Computed values

| Compound | Space group | Functional | Calculated lowest direct band-gap energy E_dir [eV] | observed |
|---|---|---|---|---|
| zinc-blende GaP | - | PBEsol+D3 | 1.994 | smallest direct gap = 2.9 eV (0 K) |
| rorisite (CaFCl) | P4/nmm | GLLB-SC | 9.743 | - |
| InScN2 | Cm | DFT (r2SCAN) | 2.131 | - |
| tetragonal MgHfO3 | P4mm | r²SCANh | 3.725 | - |